Relaxed structures from a DFT study of interstitial H at the ⟨100⟩ edge dislocation in Ta (Im-3m)

They can include metastable forms and reference structures, such as a clean host or a free molecule. Learned potentials proposed many of the starting structures, and made any amorphous part.

The defect in the dipole's cell (HTa408), relaxed in PBEsol with the first 192 atoms held:
409
Lattice="28.0768 0 0 0.112 27.8346 2.3206 0 0 9.2825" pbc="T T T"
Ta 1.74 1.215 2.318
Ta 5.327 1.472 2.318
Ta 8.729 1.502 2.318
Ta 27.883 3.274 2.318
Ta 3.347 3.497 2.319
Ta 10.697 3.538 2.317
Ta 7.019 3.828 2.317
Ta 16.106 5.436 2.319
Ta 22.764 5.365 2.319
Ta 26.097 5.458 2.318
Ta 1.37 5.593 2.318
Ta 12.763 5.572 2.317
Ta 4.778 5.749 2.321
Ta 9.258 5.774 2.313
Ta 17.836 7.697 2.318
Ta 21.106 7.659 2.319
Ta 24.381 7.711 2.319
Ta 14.589 7.81 2.318
Ta 27.636 7.831 2.318
Ta 2.739 8.019 2.319
Ta 11.427 8.005 2.315
Ta 5.71 8.284 2.317
Ta 8.484 8.375 2.315
Ta 19.503 10.005 2.319
Ta 22.727 10.01 2.32
Ta 16.317 10.117 2.317
Ta 25.921 10.127 2.32
Ta 0.963 10.323 2.319
Ta 13.211 10.316 2.317
Ta 4.005 10.595 2.318
Ta 10.188 10.617 2.316
Ta 7.082 10.804 2.316
Ta 27.404 12.641 2.318
Ta 2.404 12.882 2.318
Ta 11.787 12.89 2.317
Ta 5.515 13.109 2.318
Ta 8.672 13.114 2.316
Ta 0.821 15.194 2.319
Ta 3.933 15.4 2.317
Ta 7.101 15.495 2.317
Ta 2.303 17.708 2.317
Ta 5.497 17.825 2.317
Ta 8.721 17.83 2.318
Ta 3.844 20.124 2.318
Ta 7.118 20.176 2.318
Ta 5.461 22.47 2.318
Ta 3.756 24.713 2.319
Ta 7.131 24.783 2.318
Ta 1.984 26.882 2.318
Ta 5.442 27.041 2.318
Ta 8.841 27.06 2.318
Ta 3.553 1.359 4.638
Ta 7.043 1.525 4.638
Ta 1.551 3.376 4.639
Ta 5.207 3.688 4.639
Ta 8.789 3.801 4.638
Ta 24.431 5.407 4.639
Ta 14.436 5.5 4.639
Ta 27.765 5.52 4.638
Ta 11.097 5.629 4.637
Ta 3.053 5.663 4.64
Ta 6.778 5.936 4.645
Ta 16.206 7.748 4.639
Ta 19.47 7.666 4.639
Ta 22.744 7.674 4.64
Ta 26.014 7.767 4.639
Ta 1.161 7.909 4.639
Ta 12.992 7.902 4.637
Ta 4.266 8.111 4.638
Ta 9.918 8.076 4.635
Ta 7.119 8.6 4.637
Ta 17.903 10.046 4.639
Ta 21.115 9.994 4.641
Ta 24.33 10.056 4.641
Ta 14.75 10.207 4.638
Ta 27.495 10.216 4.64
Ta 2.487 10.444 4.639
Ta 11.692 10.442 4.636
Ta 5.509 10.768 4.638
Ta 8.679 10.779 4.637
Ta 25.858 12.526 4.64
Ta 0.867 12.76 4.639
Ta 3.943 13.016 4.638
Ta 10.246 13.026 4.637
Ta 7.096 13.143 4.637
Ta 2.367 15.309 4.639
Ta 5.514 15.464 4.637
Ta 8.687 15.472 4.638
Ta 3.894 17.779 4.637
Ta 7.109 17.841 4.638
Ta 5.48 20.161 4.638
Ta 3.793 22.427 4.64
Ta 7.124 22.491 4.639
Ta 5.441 24.76 4.639
Ta 3.726 26.98 4.638
Ta 7.143 27.07 4.639
Ta 1.74 1.215 6.959
Ta 5.327 1.472 6.959
Ta 8.729 1.501 6.959
Ta 27.883 3.274 6.959
Ta 3.347 3.497 6.96
Ta 10.697 3.538 6.958
Ta 7.019 3.828 6.959
Ta 16.106 5.436 6.96
Ta 22.764 5.365 6.96
Ta 26.097 5.458 6.959
Ta 1.37 5.593 6.959
Ta 12.763 5.572 6.958
Ta 4.778 5.749 6.962
Ta 9.258 5.774 6.954
Ta 17.836 7.697 6.96
Ta 21.106 7.659 6.961
Ta 24.381 7.711 6.96
Ta 14.589 7.81 6.959
Ta 27.636 7.831 6.959
Ta 2.739 8.019 6.96
Ta 11.427 8.005 6.956
Ta 5.71 8.284 6.958
Ta 8.484 8.375 6.956
Ta 19.503 10.005 6.96
Ta 22.727 10.01 6.962
Ta 16.317 10.117 6.959
Ta 25.921 10.127 6.961
Ta 0.963 10.323 6.96
Ta 13.211 10.316 6.958
Ta 4.005 10.595 6.959
Ta 10.188 10.617 6.957
Ta 7.082 10.804 6.958
Ta 27.404 12.641 6.96
Ta 2.404 12.882 6.959
Ta 11.787 12.89 6.958
Ta 5.515 13.109 6.959
Ta 8.672 13.114 6.957
Ta 0.821 15.194 6.96
Ta 3.933 15.4 6.958
Ta 7.101 15.495 6.958
Ta 2.303 17.708 6.959
Ta 5.497 17.825 6.958
Ta 8.721 17.83 6.959
Ta 3.844 20.124 6.959
Ta 7.118 20.176 6.959
Ta 5.461 22.47 6.96
Ta 3.756 24.713 6.96
Ta 7.131 24.783 6.959
Ta 1.984 26.882 6.959
Ta 5.442 27.041 6.959
Ta 8.841 27.06 6.96
Ta 3.553 1.359 9.279
Ta 7.043 1.525 9.279
Ta 1.551 3.376 9.28
Ta 5.206 3.688 9.28
Ta 8.789 3.801 9.279
Ta 24.431 5.407 9.279
Ta 14.436 5.5 9.28
Ta 27.765 5.52 9.279
Ta 11.097 5.629 9.277
Ta 3.053 5.663 9.281
Ta 6.778 5.936 9.285
Ta 16.206 7.748 9.28
Ta 19.47 7.666 9.28
Ta 22.744 7.674 9.281
Ta 26.014 7.767 9.28
Ta 1.161 7.909 9.28
Ta 12.992 7.902 9.277
Ta 4.266 8.111 9.279
Ta 9.918 8.076 9.276
Ta 7.119 8.6 9.277
Ta 17.903 10.046 9.279
Ta 21.115 9.994 9.281
Ta 24.33 10.056 9.282
Ta 14.75 10.207 9.279
Ta 27.495 10.216 9.28
Ta 2.487 10.444 9.28
Ta 11.692 10.442 9.277
Ta 5.509 10.768 9.279
Ta 8.679 10.779 9.277
Ta 25.858 12.526 9.28
Ta 0.867 12.76 9.28
Ta 3.943 13.016 9.279
Ta 10.246 13.026 9.278
Ta 7.096 13.143 9.278
Ta 2.367 15.309 9.279
Ta 5.514 15.464 9.278
Ta 8.687 15.472 9.279
Ta 3.894 17.779 9.278
Ta 7.109 17.841 9.278
Ta 5.48 20.161 9.279
Ta 3.793 22.427 9.28
Ta 7.125 22.491 9.279
Ta 5.441 24.76 9.28
Ta 3.726 26.98 9.279
Ta 7.143 27.07 9.279
Ta 19.383 0.777 2.317
Ta 22.783 0.796 2.318
Ta 15.951 0.913 2.317
Ta 26.241 0.956 2.319
Ta 12.309 1.242 2.317
Ta 17.714 3.101 2.318
Ta 21.092 3.051 2.318
Ta 24.468 3.123 2.318
Ta 14.312 3.249 2.318
Ta 19.435 5.353 2.319
Ta 21.124 12.34 2.319
Ta 17.959 12.427 2.319
Ta 24.292 12.436 2.32
Ta 14.851 12.635 2.318
Ta 19.553 14.719 2.32
Ta 22.711 14.727 2.317
Ta 16.435 14.939 2.32
Ta 25.82 14.954 2.318
Ta 13.371 15.196 2.319
Ta 10.265 15.406 2.317
Ta 21.145 17.031 2.316
Ta 18.032 17.207 2.318
Ta 24.217 17.243 2.316
Ta 15.007 17.514 2.321
Ta 27.26 17.511 2.318
Ta 11.905 17.717 2.32
Ta 19.732 19.443 2.319
Ta 22.51 19.563 2.312
Ta 16.791 19.822 2.327
Ta 25.486 19.816 2.319
Ta 0.59 20.001 2.319
Ta 13.631 20.023 2.322
Ta 10.387 20.138 2.319
Ta 23.461 22.09 2.328
Ta 26.858 22.241 2.318
Ta 15.456 22.26 2.325
Ta 2.128 22.376 2.319
Ta 12.117 22.399 2.318
Ta 8.789 22.483 2.318
Ta 21.204 24.006 2.32
Ta 17.525 24.294 2.32
Ta 24.89 24.343 2.319
Ta 0.344 24.561 2.318
Ta 13.912 24.585 2.318
Ta 10.51 24.734 2.318
Ta 19.497 26.33 2.314
Ta 22.899 26.364 2.319
Ta 15.915 26.591 2.317
Ta 26.49 26.624 2.319
Ta 12.275 26.921 2.317
Ta 18.963 22.05 2.381
Ta 17.679 0.826 4.639
Ta 21.08 0.766 4.639
Ta 24.498 0.857 4.639
Ta 14.161 1.059 4.638
Ta 28.018 1.081 4.639
Ta 10.47 1.425 4.638
Ta 19.4 3.061 4.639
Ta 22.782 3.076 4.638
Ta 16.022 3.164 4.638
Ta 26.164 3.189 4.638
Ta 12.561 3.352 4.638
Ta 21.099 5.345 4.639
Ta 17.768 5.386 4.64
Ta 19.538 12.362 4.64
Ta 22.711 12.371 4.64
Ta 16.395 12.518 4.638
Ta 13.314 12.757 4.638
Ta 21.129 14.691 4.639
Ta 17.979 14.804 4.64
Ta 24.281 14.82 4.638
Ta 14.907 15.073 4.639
Ta 27.357 15.074 4.639
Ta 11.826 15.314 4.639
Ta 19.545 17.053 4.638
Ta 22.714 17.069 4.636
Ta 16.527 17.388 4.641
Ta 25.735 17.391 4.637
Ta 0.729 17.617 4.638
Ta 13.469 17.624 4.64
Ta 10.32 17.789 4.639
Ta 21.101 19.24 4.637
Ta 23.954 19.723 4.638
Ta 18.3 19.755 4.641
Ta 15.225 19.928 4.643
Ta 27.065 19.923 4.638
Ta 2.212 20.067 4.639
Ta 12.015 20.085 4.64
Ta 8.753 20.169 4.639
Ta 21.457 21.904 4.637
Ta 17.125 22.2 4.65
Ta 25.178 22.171 4.638
Ta 0.463 22.314 4.639
Ta 13.786 22.334 4.641
Ta 10.455 22.448 4.638
Ta 19.438 24.032 4.645
Ta 23.021 24.154 4.639
Ta 15.664 24.48 4.639
Ta 26.68 24.461 4.639
Ta 2.062 24.646 4.639
Ta 12.201 24.67 4.639
Ta 8.823 24.775 4.639
Ta 21.183 26.313 4.638
Ta 17.754 26.411 4.638
Ta 24.676 26.48 4.638
Ta 0.211 26.757 4.638
Ta 14.065 26.774 4.638
Ta 10.546 27.007 4.638
Ta 23.461 22.091 6.946
Ta 19.384 0.777 6.958
Ta 22.783 0.796 6.96
Ta 15.949 0.916 6.959
Ta 26.243 0.957 6.96
Ta 12.31 1.242 6.958
Ta 17.714 3.101 6.959
Ta 21.092 3.054 6.959
Ta 24.467 3.123 6.959
Ta 14.312 3.249 6.959
Ta 19.434 5.353 6.96
Ta 21.124 12.34 6.961
Ta 17.958 12.427 6.96
Ta 24.292 12.436 6.961
Ta 14.85 12.635 6.959
Ta 19.553 14.718 6.96
Ta 22.711 14.727 6.959
Ta 16.435 14.938 6.959
Ta 25.82 14.954 6.96
Ta 13.37 15.196 6.959
Ta 10.265 15.405 6.959
Ta 21.147 17.028 6.958
Ta 18.031 17.204 6.961
Ta 24.217 17.244 6.958
Ta 15.006 17.515 6.96
Ta 27.26 17.511 6.958
Ta 11.905 17.717 6.961
Ta 19.732 19.431 6.954
Ta 22.51 19.564 6.961
Ta 16.791 19.82 6.962
Ta 25.487 19.816 6.957
Ta 0.589 20.001 6.959
Ta 13.632 20.024 6.961
Ta 10.387 20.138 6.96
Ta 18.978 22.046 6.964
Ta 26.858 22.242 6.96
Ta 15.46 22.26 6.966
Ta 2.128 22.376 6.961
Ta 12.117 22.399 6.96
Ta 8.789 22.483 6.958
Ta 21.213 24.013 6.959
Ta 17.523 24.299 6.957
Ta 24.889 24.344 6.957
Ta 0.344 24.561 6.96
Ta 13.913 24.585 6.96
Ta 10.51 24.734 6.96
Ta 19.497 26.33 6.961
Ta 22.901 26.366 6.958
Ta 15.914 26.592 6.959
Ta 26.49 26.624 6.959
Ta 12.275 26.921 6.959
H 19.147 22.031 9.054
Ta 17.68 0.826 9.278
Ta 21.08 0.765 9.279
Ta 24.499 0.857 9.281
Ta 14.161 1.058 9.28
Ta 28.018 1.081 9.281
Ta 10.47 1.425 9.279
Ta 19.4 3.061 9.28
Ta 22.782 3.076 9.28
Ta 16.023 3.164 9.28
Ta 26.164 3.189 9.28
Ta 12.561 3.352 9.279
Ta 21.099 5.344 9.281
Ta 17.768 5.386 9.281
Ta 19.537 12.362 9.281
Ta 22.711 12.372 9.282
Ta 16.395 12.516 9.28
Ta 13.314 12.757 9.279
Ta 21.13 14.691 9.28
Ta 17.977 14.802 9.281
Ta 24.281 14.821 9.279
Ta 14.907 15.072 9.281
Ta 27.357 15.074 9.28
Ta 11.828 15.315 9.28
Ta 19.547 17.051 9.28
Ta 22.711 17.075 9.279
Ta 16.525 17.378 9.282
Ta 25.736 17.391 9.279
Ta 0.729 17.617 9.279
Ta 13.471 17.627 9.281
Ta 10.321 17.789 9.281
Ta 21.09 19.255 9.276
Ta 18.288 19.707 9.281
Ta 23.959 19.72 9.278
Ta 15.227 19.932 9.284
Ta 27.062 19.927 9.28
Ta 2.21 20.067 9.28
Ta 12.017 20.087 9.281
Ta 8.753 20.169 9.28
Ta 21.572 21.908 9.278
Ta 17.123 22.187 9.29
Ta 25.166 22.17 9.279
Ta 0.46 22.314 9.281
Ta 13.788 22.336 9.282
Ta 10.453 22.449 9.279
Ta 19.429 24.036 9.288
Ta 23.043 24.17 9.28
Ta 15.665 24.477 9.28
Ta 26.675 24.458 9.28
Ta 2.061 24.646 9.28
Ta 12.202 24.671 9.28
Ta 8.823 24.775 9.28
Ta 21.185 26.319 9.28
Ta 17.756 26.41 9.279
Ta 24.68 26.484 9.28
Ta 0.209 26.757 9.279
Ta 14.065 26.776 9.279
Ta 10.546 27.007 9.28

The defect in the dipole's cell (HTa408), relaxed in PBEsol with the first 190 atoms held:
409
Lattice="28.0768 0 0 0.112 27.8346 2.3206 0 0 9.2825" pbc="T T T"
Ta 1.74 1.215 2.318
Ta 5.327 1.472 2.318
Ta 8.729 1.502 2.318
Ta 14.313 3.249 2.318
Ta 27.883 3.274 2.318
Ta 3.347 3.497 2.319
Ta 10.697 3.538 2.317
Ta 7.019 3.828 2.317
Ta 16.106 5.436 2.319
Ta 19.435 5.353 2.319
Ta 22.764 5.365 2.319
Ta 26.097 5.458 2.318
Ta 1.37 5.593 2.318
Ta 12.763 5.572 2.317
Ta 4.778 5.749 2.321
Ta 9.258 5.774 2.313
Ta 17.836 7.697 2.318
Ta 21.106 7.659 2.319
Ta 24.381 7.711 2.319
Ta 14.589 7.81 2.318
Ta 27.636 7.831 2.318
Ta 2.739 8.019 2.319
Ta 11.427 8.005 2.315
Ta 5.71 8.284 2.317
Ta 8.484 8.375 2.315
Ta 25.921 10.127 2.32
Ta 0.963 10.323 2.319
Ta 13.211 10.316 2.317
Ta 4.005 10.595 2.318
Ta 10.188 10.617 2.316
Ta 7.082 10.804 2.316
Ta 2.404 12.882 2.318
Ta 5.515 13.109 2.318
Ta 8.672 13.114 2.316
Ta 3.933 15.4 2.317
Ta 7.101 15.495 2.317
Ta 5.497 17.825 2.317
Ta 8.721 17.83 2.318
Ta 3.844 20.124 2.318
Ta 7.118 20.176 2.318
Ta 5.461 22.47 2.318
Ta 3.756 24.713 2.319
Ta 7.131 24.783 2.318
Ta 1.984 26.882 2.318
Ta 5.442 27.041 2.318
Ta 8.841 27.06 2.318
Ta 28.016 1.079 4.639
Ta 3.553 1.359 4.638
Ta 10.469 1.425 4.638
Ta 7.043 1.525 4.638
Ta 26.164 3.188 4.639
Ta 1.551 3.376 4.639
Ta 12.562 3.352 4.638
Ta 5.207 3.688 4.639
Ta 8.789 3.801 4.638
Ta 21.1 5.344 4.639
Ta 17.769 5.387 4.64
Ta 24.431 5.407 4.639
Ta 14.436 5.5 4.639
Ta 27.765 5.52 4.638
Ta 11.097 5.629 4.637
Ta 3.053 5.663 4.64
Ta 6.778 5.936 4.645
Ta 16.206 7.748 4.639
Ta 19.47 7.666 4.639
Ta 22.744 7.674 4.64
Ta 26.014 7.767 4.639
Ta 1.161 7.909 4.639
Ta 12.992 7.902 4.637
Ta 4.266 8.111 4.638
Ta 9.918 8.076 4.635
Ta 7.119 8.6 4.637
Ta 24.33 10.056 4.641
Ta 14.75 10.207 4.638
Ta 27.495 10.216 4.64
Ta 2.487 10.444 4.639
Ta 11.692 10.442 4.636
Ta 5.509 10.768 4.638
Ta 8.679 10.779 4.637
Ta 0.867 12.76 4.639
Ta 3.943 13.016 4.638
Ta 10.246 13.026 4.637
Ta 7.096 13.143 4.637
Ta 2.367 15.309 4.639
Ta 5.514 15.464 4.637
Ta 8.687 15.472 4.638
Ta 3.894 17.779 4.637
Ta 7.109 17.841 4.638
Ta 5.48 20.161 4.638
Ta 3.793 22.427 4.64
Ta 7.124 22.491 4.639
Ta 5.441 24.76 4.639
Ta 8.823 24.775 4.639
Ta 3.726 26.98 4.638
Ta 7.143 27.07 4.639
Ta 1.74 1.215 6.959
Ta 5.327 1.472 6.959
Ta 8.729 1.501 6.959
Ta 14.313 3.249 6.96
Ta 27.883 3.274 6.959
Ta 3.347 3.497 6.96
Ta 10.697 3.538 6.958
Ta 7.019 3.828 6.959
Ta 16.106 5.436 6.96
Ta 19.435 5.353 6.96
Ta 22.764 5.365 6.96
Ta 26.097 5.458 6.959
Ta 1.37 5.593 6.959
Ta 12.763 5.572 6.958
Ta 4.778 5.749 6.962
Ta 9.258 5.774 6.954
Ta 17.836 7.697 6.96
Ta 21.106 7.659 6.961
Ta 24.381 7.711 6.96
Ta 14.589 7.81 6.959
Ta 27.636 7.831 6.959
Ta 2.739 8.019 6.96
Ta 11.427 8.005 6.956
Ta 5.71 8.284 6.958
Ta 8.484 8.375 6.956
Ta 25.921 10.127 6.961
Ta 0.963 10.323 6.96
Ta 13.211 10.316 6.958
Ta 4.005 10.595 6.959
Ta 10.188 10.617 6.957
Ta 7.082 10.804 6.958
Ta 2.404 12.882 6.959
Ta 5.515 13.109 6.959
Ta 8.672 13.114 6.957
Ta 3.933 15.4 6.958
Ta 7.101 15.495 6.958
Ta 5.497 17.825 6.958
Ta 8.721 17.83 6.959
Ta 3.844 20.124 6.959
Ta 7.118 20.176 6.959
Ta 5.461 22.47 6.96
Ta 3.756 24.713 6.96
Ta 7.131 24.783 6.959
Ta 1.984 26.882 6.959
Ta 5.442 27.041 6.959
Ta 8.841 27.06 6.96
Ta 28.016 1.079 9.28
Ta 3.553 1.359 9.279
Ta 10.469 1.425 9.279
Ta 7.043 1.525 9.279
Ta 26.164 3.188 9.28
Ta 1.551 3.376 9.28
Ta 12.562 3.352 9.279
Ta 5.206 3.688 9.28
Ta 8.789 3.801 9.279
Ta 21.1 5.343 9.28
Ta 17.769 5.387 9.281
Ta 24.431 5.407 9.279
Ta 14.436 5.5 9.28
Ta 27.765 5.52 9.279
Ta 11.097 5.629 9.277
Ta 3.053 5.663 9.281
Ta 6.778 5.936 9.285
Ta 16.206 7.748 9.28
Ta 19.47 7.666 9.28
Ta 22.744 7.674 9.281
Ta 26.014 7.767 9.28
Ta 1.161 7.909 9.28
Ta 12.992 7.902 9.277
Ta 4.266 8.111 9.279
Ta 9.918 8.076 9.276
Ta 7.119 8.6 9.277
Ta 24.33 10.056 9.282
Ta 14.75 10.207 9.279
Ta 27.495 10.216 9.28
Ta 2.487 10.444 9.28
Ta 11.692 10.442 9.277
Ta 5.509 10.768 9.279
Ta 8.679 10.779 9.277
Ta 0.867 12.76 9.28
Ta 3.943 13.016 9.279
Ta 10.246 13.026 9.278
Ta 7.096 13.143 9.278
Ta 2.367 15.309 9.279
Ta 5.514 15.464 9.278
Ta 8.687 15.472 9.279
Ta 3.894 17.779 9.278
Ta 7.109 17.841 9.278
Ta 5.48 20.161 9.279
Ta 3.793 22.427 9.28
Ta 7.125 22.491 9.279
Ta 5.441 24.76 9.28
Ta 8.823 24.775 9.28
Ta 3.726 26.98 9.279
Ta 7.143 27.07 9.279
Ta 19.384 0.772 2.319
Ta 22.78 0.791 2.319
Ta 15.952 0.913 2.319
Ta 26.24 0.955 2.318
Ta 12.306 1.245 2.318
Ta 17.715 3.101 2.318
Ta 21.092 3.051 2.319
Ta 24.467 3.122 2.318
Ta 19.503 10.006 2.32
Ta 22.727 10.01 2.321
Ta 16.316 10.117 2.318
Ta 21.121 12.34 2.324
Ta 17.958 12.429 2.322
Ta 24.29 12.434 2.323
Ta 14.852 12.637 2.319
Ta 27.404 12.639 2.32
Ta 11.787 12.889 2.317
Ta 19.552 14.724 2.33
Ta 22.707 14.726 2.325
Ta 16.439 14.945 2.325
Ta 25.82 14.948 2.322
Ta 0.822 15.192 2.319
Ta 13.373 15.197 2.32
Ta 10.265 15.405 2.317
Ta 21.145 17.032 2.334
Ta 18.038 17.217 2.335
Ta 24.223 17.233 2.323
Ta 15.01 17.516 2.323
Ta 27.265 17.506 2.318
Ta 2.305 17.707 2.317
Ta 11.905 17.715 2.319
Ta 22.534 19.541 2.336
Ta 16.78 19.826 2.329
Ta 25.494 19.812 2.316
Ta 0.591 20.001 2.317
Ta 13.628 20.022 2.32
Ta 10.386 20.137 2.318
Ta 18.932 22.074 2.319
Ta 23.459 22.082 2.3
Ta 26.858 22.241 2.313
Ta 15.454 22.265 2.319
Ta 2.128 22.376 2.318
Ta 12.113 22.4 2.318
Ta 8.787 22.482 2.317
Ta 21.212 24.001 2.312
Ta 17.501 24.314 2.317
Ta 24.886 24.338 2.316
Ta 0.343 24.56 2.316
Ta 13.905 24.589 2.318
Ta 10.508 24.735 2.318
Ta 19.495 26.327 2.318
Ta 22.897 26.36 2.318
Ta 15.905 26.602 2.317
Ta 26.488 26.622 2.317
Ta 12.271 26.924 2.317
Ta 19.744 19.453 2.353
Ta 17.681 0.826 4.639
Ta 21.08 0.762 4.64
Ta 24.496 0.855 4.638
Ta 14.16 1.061 4.639
Ta 19.401 3.06 4.639
Ta 22.781 3.075 4.639
Ta 16.024 3.164 4.639
Ta 17.902 10.045 4.64
Ta 21.114 9.994 4.642
Ta 19.536 12.363 4.644
Ta 22.708 12.371 4.645
Ta 16.395 12.519 4.641
Ta 25.857 12.524 4.641
Ta 13.315 12.757 4.639
Ta 21.127 14.692 4.649
Ta 17.978 14.809 4.649
Ta 24.28 14.816 4.643
Ta 14.909 15.076 4.642
Ta 27.359 15.071 4.641
Ta 11.828 15.314 4.639
Ta 22.717 17.066 4.649
Ta 16.531 17.392 4.649
Ta 25.741 17.384 4.64
Ta 0.732 17.616 4.637
Ta 13.47 17.624 4.639
Ta 10.319 17.788 4.639
Ta 23.97 19.717 4.642
Ta 15.223 19.93 4.64
Ta 27.069 19.922 4.636
Ta 2.212 20.067 4.638
Ta 12.013 20.085 4.638
Ta 8.753 20.169 4.638
Ta 21.471 21.901 4.582
Ta 17.114 22.207 4.631
Ta 25.178 22.169 4.629
Ta 0.463 22.314 4.637
Ta 13.78 22.335 4.637
Ta 10.453 22.448 4.638
Ta 19.431 24.025 4.627
Ta 23.025 24.149 4.632
Ta 15.651 24.488 4.639
Ta 26.679 24.459 4.636
Ta 2.062 24.646 4.638
Ta 12.197 24.672 4.638
Ta 21.18 26.305 4.64
Ta 17.755 26.407 4.638
Ta 24.675 26.478 4.636
Ta 0.209 26.757 4.637
Ta 14.057 26.781 4.638
Ta 10.544 27.008 4.638
Ta 19.547 17.06 4.656
Ta 21.115 19.238 4.664
Ta 18.306 19.754 4.655
Ta 18.944 22.068 6.948
Ta 23.468 22.082 6.93
Ta 19.384 0.774 6.96
Ta 22.779 0.793 6.961
Ta 15.952 0.915 6.959
Ta 26.241 0.957 6.96
Ta 12.306 1.245 6.958
Ta 17.715 3.101 6.959
Ta 21.092 3.052 6.96
Ta 24.466 3.122 6.959
Ta 19.503 10.006 6.962
Ta 22.726 10.009 6.963
Ta 16.316 10.117 6.96
Ta 21.122 12.34 6.965
Ta 17.958 12.43 6.963
Ta 24.291 12.433 6.964
Ta 14.852 12.637 6.961
Ta 27.404 12.639 6.961
Ta 11.787 12.89 6.959
Ta 19.552 14.724 6.971
Ta 22.708 14.724 6.966
Ta 16.439 14.946 6.965
Ta 25.822 14.947 6.962
Ta 0.822 15.192 6.96
Ta 13.373 15.196 6.961
Ta 10.265 15.405 6.959
Ta 21.145 17.036 6.978
Ta 18.036 17.225 6.973
Ta 24.227 17.232 6.963
Ta 15.007 17.516 6.96
Ta 27.267 17.506 6.959
Ta 2.305 17.707 6.958
Ta 11.905 17.715 6.96
Ta 19.738 19.468 6.981
Ta 22.526 19.543 6.975
Ta 16.784 19.828 6.96
Ta 25.496 19.811 6.957
Ta 0.592 20.001 6.958
Ta 13.627 20.023 6.959
Ta 10.386 20.137 6.959
Ta 26.86 22.241 6.956
Ta 15.449 22.264 6.954
Ta 2.128 22.377 6.96
Ta 12.113 22.4 6.959
Ta 8.788 22.482 6.959
Ta 21.209 24 6.954
Ta 17.514 24.302 6.958
Ta 24.891 24.343 6.953
Ta 0.344 24.561 6.958
Ta 13.905 24.589 6.957
Ta 10.507 24.735 6.959
Ta 19.494 26.328 6.961
Ta 22.898 26.361 6.958
Ta 15.91 26.597 6.958
Ta 26.489 26.623 6.956
Ta 12.271 26.923 6.958
Ta 21.54 21.931 9.172
Ta 17.681 0.827 9.28
Ta 21.08 0.763 9.281
Ta 24.496 0.855 9.281
Ta 14.159 1.062 9.28
Ta 19.401 3.06 9.281
Ta 22.782 3.074 9.28
Ta 16.024 3.164 9.28
Ta 17.902 10.047 9.281
Ta 21.114 9.994 9.283
Ta 19.536 12.366 9.285
Ta 22.709 12.37 9.286
Ta 16.396 12.521 9.282
Ta 25.857 12.524 9.283
Ta 13.315 12.757 9.28
Ta 21.127 14.694 9.29
Ta 17.981 14.815 9.289
Ta 24.282 14.814 9.283
Ta 14.911 15.075 9.283
Ta 27.359 15.071 9.282
Ta 11.829 15.313 9.28
Ta 19.551 17.069 9.296
Ta 22.72 17.059 9.283
Ta 16.529 17.394 9.286
Ta 25.742 17.383 9.281
Ta 0.732 17.616 9.279
Ta 13.471 17.624 9.281
Ta 10.321 17.788 9.28
Ta 21.116 19.26 9.291
Ta 18.268 19.748 9.289
Ta 23.973 19.705 9.28
Ta 15.222 19.932 9.282
Ta 27.068 19.923 9.277
Ta 2.211 20.067 9.279
Ta 12.014 20.085 9.279
Ta 8.753 20.168 9.279
Ta 17.1 22.213 9.27
Ta 25.171 22.167 9.268
Ta 0.462 22.315 9.278
Ta 13.781 22.337 9.279
Ta 10.453 22.448 9.279
Ta 19.424 24.031 9.273
Ta 23.05 24.173 9.276
Ta 15.647 24.492 9.278
Ta 26.674 24.459 9.278
Ta 2.061 24.647 9.279
Ta 12.198 24.671 9.279
Ta 21.178 26.309 9.281
Ta 17.754 26.409 9.28
Ta 24.681 26.487 9.278
Ta 0.208 26.757 9.278
Ta 14.056 26.783 9.278
Ta 10.545 27.008 9.279
H 19.901 20.76 10.144
